{"compound": "gaseous SeH(CF3)", "system": "name: hydrido(trifluoromethyl)selenium", "method": "B2GP-PLYP-D3(BJ)//ωB97X-D3(BJ)", "VIE [eV]": 10.20}
{"compound": "phosphosilicate glass (PSG) with P:Si = 1:8 (Si32P4O74 model)", "system": "one Kr atom, at one supercell's bottleneck, ringed by 7 Si, 2 P and 9 O atoms and centred 1.93 Å from the nearest atom of the empty host, with a closest Kr–O contact of 2.66 Å", "method": "r²SCAN on r²SCAN+rVV10 geometries", "remark": "not checked against measurements; the glass is a bond-switching model", "permeation energy barrier ΔE_perm (top of the easiest pathway through the glass, with the free gas as zero) [eV]": 2.20, "energy barrier for diffusion along the easiest path through the glass (highest point minus lowest-energy site) [eV]": 2.19}
{"compound": "the reaction Ir(EtCp)(cod)* → Ir(EtCp)* + cod* on Si-terminated IrSi(011) (axes b < a < c)", "system": "cod: 1,5-cyclooctadiene", "method": "optB88-vdW//rev-vdW-DF2", "remark": "this method puts whole depositions too far uphill", "ΔEr (each adsorbed species calculated separately) [eV]": -1.71}
{"compound": "adsorbed SiCl on Rh(111)", "method": "rev-vdW-DF2", "sum of net atomic Bader charges over the adsorbate [e]": 0.78, "adsorption-induced work function change at a coverage of one adsorbate per 1.01 nm² [eV]": 0.01, "ω_max of the adsorbate (harmonic) [cm⁻¹]": 601}
{"compound": "elementary step CH3* → CH2* + H* on β-Mo2N(001) (Mo/N termination)", "method": "rev-vdW-DF2", "remark": "not checked against measurements", "ΔEr (each adsorbed species calculated separately) [eV]": -0.22}
{"compound": "P4mm PbTiO3(001) slab between two RuO2-terminated SrRuO3(001) electrodes held at the same potential", "system": "21 cation planes thick, ending in PbO, cubic perovskite SrRuO3 strained to fit the film, abrupt single-domain model, planes counted from the interface that the polarization points away from", "method": "r²SCAN+rVV10", "remark": "not checked against measurements", "out-of-plane polar cation–anion displacement in cation layer 19 [Å]": 0.35, "out-of-plane polar cation–anion displacement in cation layer 20 [Å]": 0.26, "out-of-plane polar cation–anion displacement in cation layer 21 [Å]": 0.34}
{"compound": "In_Ta defect 0.8 Å beneath the Si-terminated (10-12) surface of TaSi2", "system": "relaxed In position: off-site", "method": "rev-vdW-DF2", "remark": "this method missed its lab check on pure metals", "substitution energy of In for Ta (In referenced to gas-phase InH3 minus 3/2 H2, Ta to solid Ta) [eV]": -0.62, "segregation energy relative to the equivalent site 4.2 Å below the surface (negative if this site is favored) [eV]": -2.92}
{"compound": "unsupported 6-cation-layer ZrO2 (110) slab cleaved from the tetragonal P42/nmc phase", "system": "2 adsorbed H2O per face per 26 Å² surface unit cell, indices based on a 3.6 × 3.6 × 5.2 Å unit cell", "method": "one-shot HSE06 on r²SCAN+rVV10 orbitals and geometries", "remark": "the same calculation in r2SCAN+rVV10 missed its lab check", "surface energy per unit area (mean of both faces, relative to the crystal and free H2O at 0 K) [J m-2]": -0.11, "binding energy per adsorbed H2O relative to the pristine film (negative for favorable binding) [eV]": -1.566}
{"compound": "atomic F adsorbed on Si-terminated C49-TiSi2(021) (axes a < c < b)", "method": "RPBE//rev-vdW-DF2", "remark": "the same calculation in rev-vdW-DF2 missed its lab check", "adsorbate binding energy (negative = attractive) [eV]": -4.70, "formation energy w.r.t. HF(g) + H2(g) [eV]": -1.02}
{"compound": "a-Al2O3 with an OH site density of 7.2 sites/nm²", "system": "reaction [C2H5S2]* + MoO2Cl2 → Cl* + [C2H5S2]MoO2Cl at a full inhibitor layer of 1,2-ethanedithiol (bound by ethanedithiol + OH* → C2H5S2* + H2O; 2.7 per nm²), in-plane cell area 1.11 nm²", "method": "HSE06-D3(BJ)//r²SCAN+rVV10", "remark": "not checked against measurements; in the adsorbed product the ligand only bridges to the surface; one patch of a glass that a learned potential made; the slab has a lower form", "reaction energy from the separated reactants to the adsorbed products [eV]": -1.61}
{"compound": "gas-phase dissociative electron attachment e⁻ + Te(iPr)F → TeF⁻ + iPr", "method": "ωB97M-V//ωB97X-D3(BJ)", "remark": "not checked against measurements", "0 K thermochemical limit for the reaction [eV]": 0.01}
{"compound": "the gas-phase protolysis SiHCl3 + CH3OH → SiHCl2OCH3 + HCl", "method": "r²SCAN-D4//ωB97X-D3(BJ)", "ΔH_rxn at 298 K [kJ/mol]": -26.2}